First-principles data

At the HSE06 level, BaCdPF (P4/nmm) shows a complexity factor of the holes in HSE06 of 3.1, a hole mass in HSE06, in the lightest direction of 0.51 mₑ, a least vertical distance from the holes' band to the next, near its edge, in HSE06 of 0.05 eV, an assured complexity factor of the holes in HSE06 of 3.1 and an assured density-of-states mass of the holes in HSE06 of 1.61 mₑ. According to HSE06, monoclinic Ca2CdAs2 (Cm) has a complexity factor of the holes in HSE06 of 0.8, a hole mass in HSE06, in the lightest direction of 0.25 mₑ, a hole mass in HSE06, in the heaviest direction of 0.72 mₑ, a least vertical distance from the holes' band to the next, near its edge, in HSE06 of 0.08 eV, an assured complexity factor of the holes in HSE06 of 0.8 and an assured density-of-states mass of the holes in HSE06 of 0.36 mₑ. According to HSE06, orthorhombic Ba4P2O (Cmce) has a complexity factor of the holes in HSE06 of 1.6, a hole mass in HSE06, in the lightest direction of 0.60 mₑ, a hole mass in HSE06, in the heaviest direction of 1.69 mₑ, a least vertical distance from the holes' band to the next, near its edge, in HSE06 of 0.09 eV, an assured complexity factor of the holes in HSE06 of 1.1 and an assured density-of-states mass of the holes in HSE06 of 0.83 mₑ. According to HSE06, orthorhombic MgCd2S3 (Cmc21) has a complexity factor of the holes in HSE06 of 1.3, a hole mass in HSE06, in the lightest direction of 1.50 mₑ, a hole mass in HSE06, in the heaviest direction of 1.60 mₑ, a least vertical distance from the holes' band to the next, near its edge, in HSE06 of 0.01 eV, an assured complexity factor of the holes in HSE06 of 1.3 and an assured density-of-states mass of the holes in HSE06 of 1.87 mₑ. According to HSE06, chalcopyrite cadmium silicon arsenide has a complexity factor of the holes in HSE06 of 1.0, a hole mass in HSE06, in the lightest direction of 0.18 mₑ, a hole mass in HSE06, in the heaviest direction of 0.43 mₑ, a least vertical distance from the holes' band to the next, near its edge, in HSE06 of 0.21 eV, an assured complexity factor of the holes in HSE06 of 1.0 and an assured density-of-states mass of the holes in HSE06 of 0.29 mₑ. At the HSE06 level, tetragonal Cd4Te2SeS (I-42m) shows a complexity factor of the holes in HSE06 of 0.9, a hole mass in HSE06, in the lightest direction of 0.37 mₑ, a hole mass in HSE06, in the heaviest direction of 0.83 mₑ, a least vertical distance from the holes' band to the next, near its edge, in HSE06 of 0.13 eV, an assured complexity factor of the holes in HSE06 of 0.9 and an assured density-of-states mass of the holes in HSE06 of 0.41 mₑ. According to HSE06, orthorhombic SrS3 (strontium trisulfide) (Aea2) has a complexity factor of the holes in HSE06 of 1.0, a hole mass in HSE06, in the lightest direction of 0.72 mₑ, a hole mass in HSE06, in the heaviest direction of 0.93 mₑ, a least vertical distance from the holes' band to the next, near its edge, in HSE06 of 0.93 eV, an assured complexity factor of the holes in HSE06 of 1.0 and an assured density-of-states mass of the holes in HSE06 of 0.76 mₑ. At the HSE06 level, CdBeS2 (Pna21) shows a complexity factor of the holes in HSE06 of 1.1, a hole mass in HSE06, in the lightest direction of 0.68 mₑ, a hole mass in HSE06, in the heaviest direction of 1.68 mₑ, a least vertical distance from the holes' band to the next, near its edge, in HSE06 of 0.03 eV, an assured complexity factor of the holes in HSE06 of 1.1 and an assured density-of-states mass of the holes in HSE06 of 1.08 mₑ. According to HSE06, CaZn2P2 (P-3m1) has a complexity factor of the holes in HSE06 of 1.2, a hole mass in HSE06, in the lightest direction of 0.36 mₑ, a hole mass in HSE06, in the heaviest direction of 0.66 mₑ, a least vertical distance from the holes' band to the next, near its edge, in HSE06 of 0.03 eV, an assured complexity factor of the holes in HSE06 of 1.2 and an assured density-of-states mass of the holes in HSE06 of 0.49 mₑ. At the HSE06 level, Cd4TeS3 (R3m) shows a complexity factor of the holes in HSE06 of 3.1, a hole mass in HSE06, in the lightest direction of 0.23 mₑ, a least vertical distance from the holes' band to the next, near its edge, in HSE06 of 0.55 eV, an assured complexity factor of the holes in HSE06 of 3.1 and an assured density-of-states mass of the holes in HSE06 of 0.73 mₑ. At the HSE06 level, tetragonal B2AsP (I-42d) shows a complexity factor of the holes in HSE06 of 2.0, a hole mass in HSE06, in the lightest direction of 0.38 mₑ, a hole mass in HSE06, in the heaviest direction of 0.39 mₑ, a least vertical distance from the holes' band to the next, near its edge, in HSE06 of 0.01 eV, an assured complexity factor of the holes in HSE06 of 2.0 and an assured density-of-states mass of the holes in HSE06 of 0.61 mₑ.